{"formula": "stishovite (SiO2)", "sg": "P42/mnm", "case": "Ir substituting for Si, 1 in 16", "xc": "r2SCAN+D3(BJ)", "total spin magnetic moment of the cell [μ_B]": 1, "maximum local spin moment [μ_B]": 0.515}
{"formula": "Sn2PtPd2", "sg": "Cmc2_1", "xc": "PET-OMat-S (machine-learned potential)", "E_f [eV atom⁻¹]": -0.5}
{"formula": "Fe2P2O7", "sg": "C2/m", "xc": "PBEsol", "maximum local spin moment [μ_B]": 3.482}
{"formula": "InSbTe2", "case": "S at the Te position (5-fold site) in a sheet, 1 in 16", "xc": "SevenNet-0 (machine-learned potential)", "substitution energy [eV]": -0.3}
{"formula": "FeSi-type RuSi", "sg": "P2_13", "case": "Zn at the Si position, 1 in 16", "xc": "LDA", "remark": "doubtful: it includes the strain energy of another functional's geometry", "substitution energy [eV]": 1.5}
{"formula": "Hf2Sn3Se10", "sg": "C2/m", "case": "sheet, 2 layers", "xc": "HSE03", "remark": "doubtful", "electron affinity χ [eV]": 6.0}
{"formula": "Sn4HfS9Se", "case": "neutral Se on the S site (site 3 of 9) in a sheet, 30-atom cell, from the pure elements", "xc": "r2SCAN", "formation energy [eV]": 0.2}
{"formula": "GaIn2Ag9", "sg": "P4/mmm", "case": "neutral He in an interstitial position, 24-atom cell, from the pure elements", "xc": "PET-OMat-S (machine-learned potential)", "formation energy [eV]": 1.8}
{"formula": "GaAgSc2", "sg": "Fm-3m", "xc": "r2SCAN", "mean density of states in a window of roughly ±0.4 eV centred on EF [states/eV per atom]": 0.697}
{"formula": "In2Y6C", "sg": "Fm-3m", "xc": "r2SCAN", "mean density of states in a window of roughly ±0.4 eV centred on EF [states/eV per atom]": 0.673}
{"formula": "Co7Ti4Ge3Si3", "sg": "R3m", "case": "neutral Ge on the Co site (6-fold site), 34-atom cell", "xc": "r2SCAN", "mean outward displacement of first-shell atoms from the defect site [Å]": 0.109, "largest displacement of a host atom [Å]": 0.175}
{"formula": "Ta3Si", "sg": "I-4", "xc": "LDA", "mean density of states in a window of roughly ±0.4 eV centred on EF [states/eV per atom]": 0.682}
{"formula": "Ge4Sb4S5Te5", "sg": "Cm", "xc": "rVV10", "Hill shear modulus [GPa]": 13.25, "Young's modulus E in the Hill approximation [GPa]": 34.89, "Poisson's ratio νH in the Hill approximation": 0.317}
{"formula": "ZrPdGe", "sg": "P21/m", "case": "(010) surface, 3.9 Å film", "xc": "HSE06", "remark": "doubtful: this k-mesh is coarse for a metal", "E_vac − E_VBM [eV]": 4.7}
{"formula": "ReZnF6", "sg": "R-3", "case": "Ag at the Zn position, 1 in 4", "xc": "HSE06", "remark": "doubtful: it includes the strain energy of another functional's geometry", "substitution energy [eV]": 3.9}
{"formula": "VMg3O4", "sg": "Cmmm", "xc": "optB88-vdW", "maximum local spin moment [μ_B]": 2.404}
{"formula": "Al6RuSi2 (10-10)", "sg": "P-62m", "case": "17.5 Å film", "xc": "r2SCAN+SOC", "vacuum work function [eV]": 3.9}
{"formula": "IrGe (100)", "sg": "Pnma", "case": "11.1 Å film", "xc": "r2SCAN", "average distance from each atom to its closest neighbor [Å]": 2.450, "slab thickness between the outermost nuclei [Å]": 10.09, "shortest interatomic distance [Å]": 2.425}
{"formula": "NiIr3La2", "sg": "R-3m", "xc": "SevenNet-l3i5 (machine-learned potential)", "average volume per atom [A^3/atom]": 19}
{"formula": "AlIr2Ta2Sb", "sg": "I-42d", "xc": "PBEsol", "lowest q = 0 optical phonon frequency ν_opt (minus sign if imaginary) [cm⁻¹]": 107.9}
{"formula": "YCoGe2", "sg": "Cmcm", "case": "(100) surface, 4.1 Å film", "xc": "r2SCAN+rVV10", "vacuum work function [eV]": 3.6}
{"formula": "Al5Pd2Ba (100)", "sg": "Immm", "case": "10.4 Å film", "xc": "r2SCAN+rVV10", "vacuum work function [eV]": 3.9}
{"formula": "SnHfS2Se2", "sg": "C2/m", "case": "In at the Sn position (next to 4 S and 2 Se), 1 in 4", "xc": "rVV10", "remark": "doubtful: it relaxed to a cell whose proportions differ from the given one's by over 8%", "total spin magnetic moment of the cell [μ_B]": 0.865, "maximum local spin moment [μ_B]": 0.166}
{"formula": "AlGa2InP4", "sg": "Pmm2", "case": "neutral P on the In site, 32-atom cell, from the pure elements", "xc": "vdW-DF3-opt2", "formation energy [eV]": 2.0}